AgAu₈In₂ (space group Immm) by r2SCAN meta-GGA → density ρ 15.23 g/cc, energy relative to the most stable decomposition products 7 meV/atom, atomisation energy per atom 3.30 eV/atom, total density of states (TDOS) at E_F 0.34 per eV per atom
La₂Zr₂Cu₂O (space group I4/mmm) by r2SCAN meta-GGA → density ρ 6.92 g/cc, energy relative to the most stable decomposition products -7 meV/atom, atomisation energy per atom 5.25 eV/atom, total density of states (TDOS) at E_F 0.40 per eV per atom